Simulation summary

Within DFT (LDA), NaMg2AlSe2S2 [Fmm2] (remark: doubtful: it includes the strain energy of another functional's geometry) is found to have a mixing energy relative to NaMg2AlS4 and NaMg2AlSe4 in the I-42m structure of 4.313 meV per atom.
NaMg2AlSe3S [Cm] was studied in DFT-HSE06, where its mixing energy relative to NaMg2AlS4 and NaMg2AlSe4 in the I-42m structure equals 2.529 meV per atom.